Calculated properties

In2TiCl6 in P-3m1, trigonal
functional: rev-vdW-DF2
volume: 25.7 Å³/atom

PtMoTe4 in C2/m, monoclinic
functional: MACE-MPA-0 (machine-learned potential)
remark: doubtful: it includes the strain energy of another functional's geometry
energy of formation: -0.19 eV/atom